Computed values

reaction Ru(chd)(CO)3* → Ru(chd)(CO)2* + CO* on Ru(10-15) precovered with 1.2 chd per nm², 1.69 nm² cell, chd: 1,3-cyclohexadiene; harmonic transition-state theory on rev-vdW-DF2 (remark: this method missed its lab check on clean surfaces' barriers; may be too fast, as any rise to the separated fragments isn't counted); log10 of the probability of reaction per impinging gas molecule at 300 °C, provided the layer does not block it 0.0
Mo((CH3)3CN)2(N(CH3)2)2* → Mo((CH3)3CN)2(CH3NCH2)(N(CH3)2)* + H* on Mo(110) with 4.6 CN/nm² preadsorbed, 1.75 nm² cell; harmonic transition-state theory on RPBE//rev-vdW-DF2 (remark: the surface itself rearranges; the layer rearranges into a higher form than its reference, and a lower one may exist); log10 of the probability of reaction per impinging gas molecule at 300 °C, provided the layer does not block it -40.5